{"formula": "antimony in place of an palladium atom in amorphous Pd80Si20", "case": "average over sites", "xc": "PBEsol on r2SCAN geometries", "remark": "not checked against measurements; a learned potential made the glass; sites were chosen for an easy hop of the host's atom", "Em (hop into adjacent Pd vacancy) [eV]": 0.25}